First-principles data

- Co2PdNi in R-3m: DFT (PBEsol) magnetization M 1.05 Bohr magnetons per atom
- Bi2FeAlO6 in C2/m: DFT (PBEsol) volume per atom 11.0 Å³ per atom
- MoWO5 in Amm2: r2SCAN meta-GGA enthalpy of formation -2.14 eV atom⁻¹
- In4GaAs2Sb3 in R3m: DFT-LDA enthalpy of formation -0.13 eV atom⁻¹